Simulation summary

With r2SCAN, we obtain for a (011)-oriented surface of orthorhombic SrCaGa4O8 (space group Imm2) a surface energy per unit area of 1.25 J/m².
With r2SCAN, we obtain for a (10-10)-oriented surface of hexagonal Mg2Zr3O8 (space group P6_3mc) a surface energy per unit area of 1.09 J/m².
Calculations on a (0001)-oriented surface of hexagonal ZrTi2N (space group P6_3/mmc) with r2SCAN yield a surface energy per unit area of 1.94 J/m².
Calculations on a (11-20)-oriented surface of trigonal AlSiCN (space group P3m1) with r2SCAN+rVV10 yield a surface energy per unit area of 2.87 J/m².
With r2SCAN, we obtain for a (101)-oriented surface of monoclinic Ba3Ga3N5 (space group C2/c) a surface energy per unit area of 0.81 J/m².
With PBEsol, we obtain for a (100)-oriented surface of cubic NpPd7 (space group Fm-3m) a surface energy per unit area of 1.76 J/m².
Calculations on a (11-2)-oriented surface of monoclinic Ta2NiAs (space group P2_1/m) (spin-unpolarized) with r2SCAN+rVV10 yield a surface energy per unit area of 2.13 J/m².
With r2SCAN, we obtain for a (210)-oriented surface of tetragonal Zr5Ge4 (space group P4_12_12) a surface energy per unit area of 1.77 J/m².
Calculations on the (001) surface of Li4Ni3Mn5O16 (space group P2/m) with r2SCAN yield a surface energy per unit area of 1.15 J/m².
With r2SCAN+D4, we obtain for a (01-18)-oriented surface of rhombohedral P8Te3 (space group R-3m) a surface energy per unit area of 0.12 J/m².
With r2SCAN+rVV10, we obtain for the (310) surface of Hf3SiO8 (space group P-43m) a surface energy per unit area of 1.93 J/m².
With r2SCAN, we obtain for a (102)-oriented surface of tetragonal AgZn2BO4 (space group I-42m) a surface energy per unit area of 0.93 J/m².
Calculations on a (101)-oriented surface of orthorhombic La3NTe3 (space group Pnma) with r2SCAN yield a surface energy per unit area of 0.35 J/m².
Calculations on a (013)-oriented surface of orthorhombic MoPd2 (space group Immm) with r2SCAN+rVV10 yield a surface energy per unit area of 2.62 J/m².
Calculations on a (210)-oriented surface of tetragonal TiMo7 (space group P4/mmm) with r2SCAN yield a surface energy per unit area of 3.30 J/m².
With PBEsol, we obtain for a (110)-oriented surface of orthorhombic Ti2Pd2Au (space group Cmcm) a surface energy per unit area of 1.94 J/m².
With r2SCAN, we obtain for a (001)-oriented surface of orthorhombic V12CrSi3 (space group Pmmm) a surface energy per unit area of 2.59 J/m².
With r2SCAN, we obtain for the (0001) surface of ZnSn(BO3)2 (space group R-3) a surface energy per unit area of 0.93 J/m².
Calculations on a (100)-oriented surface of monoclinic K2RuCl6 (space group C2/m) with r2SCAN yield a surface energy per unit area of 0.09 J/m².
Calculations on the (211) surface of Zr4Pt2N (space group Fd-3m) with r2SCAN+rVV10 yield a surface energy per unit area of 2.41 J/m².
Calculations on the (001) surface of NbMo4 (space group C2/m) with r2SCAN yield a surface energy per unit area of 3.16 J/m².
Calculations on a (102)-oriented surface of tetragonal AgZn2GaSe4 (space group I-42m) with r2SCAN+rVV10 yield a surface energy per unit area of 0.52 J/m².
With r2SCAN+rVV10, we obtain for the (11-1) surface of PbNd2Si2Se8 (space group C2/c) a surface energy per unit area of 0.35 J/m².
Calculations on a (331)-oriented surface of cubic Zn4SeS3 (space group P-43m) with r2SCAN+rVV10 yield a surface energy per unit area of 0.83 J/m².
Calculations on the (10-11) surface of Ba5Al9 (space group R-3m) with r2SCAN (remark: perhaps lowered by a distortion) yield a surface energy per unit area of 0.59 J/m².
With r2SCAN, we obtain for a (100)-oriented surface of monoclinic GeSiS3 (space group P2_1/c) a surface energy per unit area of 0.04 J/m².
With r2SCAN, we obtain for a (10-1)-oriented surface of monoclinic V3N2 (space group C2/m) a surface energy per unit area of 1.68 J/m².
With r2SCAN+U, we obtain for a (121)-oriented surface of inverse spinel NiGa2O4 (space group Imma) a surface energy per unit area of 1.68 J/m².
With r2SCAN, we obtain for a (201)-oriented surface of epsilon-FeSi (space group P2_13) a surface energy per unit area of 2.13 J/m².
Calculations on a (01-15)-oriented surface of β-MoB2 with r2SCAN yield a surface energy per unit area of 2.93 J/m².
Calculations on a (001)-oriented surface of tetragonal Zr4CuAl (space group I422) with r2SCAN yield a surface energy per unit area of 1.84 J/m².
Calculations on the (10-14) surface of InSbTe2 (space group R-3m) with r2SCAN+rVV10 yield a surface energy per unit area of 0.35 J/m².